DFT results

Q: What does r2SCAN give for Hf7Ca2O16 (No. 148)?
A: The Ca phonon band center is 192 cm-1, the Hf phonon band center is 164 cm-1 and the O phonon band center is 451 cm-1.